Computed values

formula, case, method, remark, "shortest interfacial Ru-W bond, adsorbate Ru to substrate W [Å]"
"RuCp2 adsorbed on bare tetragonal W2N(001), of the β-Mo2N type", "coverage 0.68 per nm², intact", rev-vdW-DF2, "partly dissociated, with a bond stretched by over 18%; the surface is metastable, as it has a lower form", 2.48